Computed values

V$_3$SiC (#62) by PET-OMAD-S (machine-learned potential) (remark: without LO-TO splitting) => highest optical phonon frequency at Γ 745 cm-1